First-principles data

BiTeCl [P63mc] / r2SCAN and r2SCAN+rVV10 / ion-clamped dielectric constant 8.31 / ε_ion 15.8 / refractive index n 2.88 / optical anisotropy Δn 0.811 / reflectivity below the band gap 0.235 / electronic polarisability 16.8 Å³ per formula unit
Zn3(BO3)(PO4) [Cm] / DFT (r2SCAN) / second-order elastic constant C46 11.0 GPa